hydroxylated hexagonal La2O3(0001) with a surface OH concentration of 10.0 × 10¹⁴ cm⁻², O atom (in C5H7O2; bonded to C, and to 2 La of the surface) of reacted acetylacetone (enol) (split into C5H7O2 (on La) and H (on O)), areal coverage of 0.83 per square nanometer
functional: HSE06 ΔSCF on r2SCAN+rVV10 geometries
remark: its lab check passed, but had no case like this; one of several forms of this termination; the surface is metastable, as it has a lower form; other products may be lower; a little less sure, as it converged slowly
O 1s core ionization energy (relative to the vacuum level of the surface with no adsorbate, calibrated using one experimental peak): 535.27 eV

α-cristobalite SiO2(101) with 4.9 single silanols per nm², surface O atom (bonded to H and Si, and to Ni of the adsorbate; donating an H bond to O; 0.3 Å below the adsorbate-free surface's top heavy atom) beside the adsorbed product of the step Ni(CO)4 → Ni(CO)3* + CO, coverage 0.61 per nm²
functional: PBEsol ΔSCF on r2SCAN+rVV10 geometries
remark: its lab check passed, but had no case like this; the product may have lower forms
O 1s core ionization energy (relative to the vacuum level of the surface with no adsorbate, calibrated using one experimental peak): 538.76 eV
O 1s core-level shift with respect to the substrate line: 0.82 eV

hydroxyl-terminated α-Al2O3(0001) at a bridging OH coverage of 15.3 nm⁻², O atom (in C4FeO4; bonded to C; 2.7 Å above the adsorbate-free surface's top heavy atom; one of 2 alike) of the adsorbed product of the step Fe(CO)5 → Fe(CO)4* + CO, areal coverage of 0.73 per square nanometer
functional: PBEsol ΔSCF on r2SCAN+rVV10 geometries
remark: its lab check passed, but had no case like this; the product may have lower forms; less sure, as electrons probably drifted into a level that the hole pulls down
O 1s core ionization energy (relative to the vacuum level of the surface with no adsorbate, calibrated using one experimental peak): 537.90 eV
O 1s core-level shift with respect to the substrate line: 3.56 eV

Y2O3(111) (bixbyite, fluorinated, bridging F at 3.1 nm⁻²), O atom (in C2H3O2; bonded to C, and to Y of the surface) of reacted acetic acid (split into C2H3O2 (on Y) and H (on O)), areal coverage of 0.52 per square nanometer
functional: PBEsol ΔSCF on r2SCAN+rVV10 geometries
remark: its lab check passed, but had no case like this; other products may be lower
O 1s core ionization energy (relative to the vacuum level of the surface with no adsorbate, calibrated using one experimental peak): 536.84 eV
O 1s core-level shift with respect to the substrate line: 2.62 eV

hydroxylated wurtzite ZnO(10-10), with 3.0 terminal OH, 3.0 bridging OH and 3.0 H2O per nm², surface O atom (bonded to H and 3 Zn; donating an H bond to O; 1.8 Å below the adsorbate-free surface's top heavy atom) beside reacted acetylacetone (enol) (split into C5H7O2 (on Zn) and H (on O)), coverage 0.75 per nm²
functional: PBEsol ΔSCF on r2SCAN+rVV10 geometries
remark: other products may be lower
O 1s core ionization energy (relative to the vacuum level of the surface with no adsorbate, calibrated using one experimental peak): 536.50 eV
O 1s core-level shift with respect to the substrate line: 1.45 eV

a-InGaZnO4 (6.9 OH/nm²), surface O atom (bonded to 2 Ga; 1.0 Å below the adsorbate-free surface's top heavy atom) beside the adsorbed product of the step O-H* + O-Ta(NMe2)4* → (O)2Ta(NMe2)3* + HNMe2 (earlier: Ta(NMe2)5 binds at O-H and loses NMe2 as HNMe2), areal coverage of 0.86 per square nanometer
functional: PBEsol ΔSCF on r2SCAN+rVV10 geometries
remark: its lab check passed, but had no case like this; one small patch, and a learned potential made the glass; the surface is metastable, as it has a lower form; the product may have lower forms
O 1s core ionization energy (relative to the vacuum level of the surface with no adsorbate, calibrated using one experimental peak): 535.03 eV
O 1s core-level shift with respect to the substrate line: 0.38 eV

hydroxylated monoclinic HfO2(-111) slab carrying 2.3 terminal OH groups, 2.3 bridging OH groups and 2.3 H2O molecules per square nanometer of surface, surface O atom (bonded to 2 H and Hf; accepting an H bond from O, donating an H bond to N, donating an H bond to O; 0.3 Å below the adsorbate-free surface's top heavy atom) beside reacted Hf(NMe2)4 (split into C6H19HfN3 (with H from the slab, on Hf and O) and C2H7N (with H from the slab, with no bond to the surface)), areal coverage of 0.76 per square nanometer
functional: HSE06 ΔSCF on r2SCAN+rVV10 geometries
remark: its lab check passed, but had no case like this; other products may be lower
O 1s core ionization energy (relative to the vacuum level of the surface with no adsorbate, calibrated using one experimental peak): 537.49 eV
O 1s core-level shift with respect to the substrate line: 2.77 eV

hydroxylated (001) surface of anatase TiO2 with 4.7 terminal OH groups per nm², surface O atom (bonded to Ti, and to Ti of the adsorbate; level with the adsorbate-free surface's top heavy atom) beside the adsorbed product of the step O-H* + TiF4 → O-TiF3* + HF, areal coverage of 0.78 per square nanometer
functional: HSE06 ΔSCF on r2SCAN+rVV10 geometries
remark: its lab check passed, but had no case like this; the real surface's full reconstruction is left out; the product may have lower forms
O 1s core ionization energy (relative to the vacuum level of the surface with no adsorbate, calibrated using one experimental peak): 535.82 eV
O 1s core-level shift with respect to the substrate line: 0.06 eV

amorphous Si2N2O with surface densities of 1.7 NH2, 3.4 OH and 3.4 NH per nm², surface O atom (bonded to H and Si, and to Hf of the adsorbate; donating an H bond to O; 1.1 Å below the adsorbate-free surface's top heavy atom) beside intact adsorbed Hf(NMe2)4, areal coverage of 0.85 per square nanometer
functional: r2SCAN ΔSCF on r2SCAN+rVV10 geometries
remark: its lab check passed, but had no case like this; one small patch, and a learned potential made the glass; the surface is metastable, as it has a lower form
O 1s core ionization energy (relative to the vacuum level of the surface with no adsorbate, calibrated using one experimental peak): 537.20 eV
O 1s core-level shift with respect to the substrate line: 0.85 eV
O 1s CLS in the initial-state approximation, relative to the substrate peak: 0.65 eV
relaxation contribution to the O 1s chemical shift with respect to the substrate peak: 0.20 eV

bare β-Ga2O3 (010) surface, surface O atom (bonded to 2 Ga, and to Al of the adsorbate; level with the adsorbate-free surface's top heavy atom) beside reacted AlEt3 (split into C4H10Al (on Ga and O) and C2H5 (on Ga)), areal coverage of 0.73 per square nanometer
functional: HSE06 ΔSCF on r2SCAN+rVV10 geometries
remark: its lab check passed, but had no case like this; the surface is metastable, as it has a lower form; other products may be lower
O 1s core ionization energy (relative to the vacuum level of the surface with no adsorbate, calibrated using one experimental peak): 536.76 eV
O 1s core-level shift with respect to the substrate line: 0.46 eV